DFT results

- amorphous SiO2 with 4.1 OH per nm², reaction O-H* + Hf(MeCp)2Me(OMe) → O-Hf(MeCp)2Me* + MeOH (Hf(MeCp)2Me(OMe) = methoxo(methyl)bis(methylcyclopentadienyl)hafnium) at a full inhibitor layer of trimethoxy(propyl)silane (bound by Si(nPr)(OMe)3 + H* → SiC5H13O2* + CH4O; 2.8 per nm²), 1.45 nm² cell: HSE06-D3(BJ)//r²SCAN+rVV10 (remark: not checked against measurements; from a constrained structure, not a true saddle; one patch of a glass that a learned potential made; the slab has a lower form) energy of the transition state with respect to the separated reactants 3.73 eV, ETS − EIS, with the adsorbed state as initial state (IS) 4.48 eV, ΔETS, inhibited minus uninhibited surface, each at its best site 4.67 eV